Simulation summary

r2SCAN meta-GGA run on Nb6SnTe (Pm-3) finished: reflectance (450 nm) = 56 %, reflectance (550 nm) = 59 %, reflectance (633 nm) = 57 %, reflectance (650 nm) = 56 %
r2SCAN meta-GGA run on Y5Mg4Al4 (I4/m) finished: reflectance (450 nm) = 51 %, reflectance (550 nm) = 51 %, reflectance (633 nm) = 54 %, reflectance (650 nm) = 55 %